Q: What does DFT (r2SCAN) give for Fe7AlB6 in Pmma (element: Al)?
A: The main component Vzz of the aluminum EFG tensor is -1.25 10²¹ V/m², the Al quadrupolar asymmetry parameter ηQ is 0.37, the CQ(²⁷Al) is 4.42 MHz and the highest ²⁷Al NQR frequency is 1.29 MHz.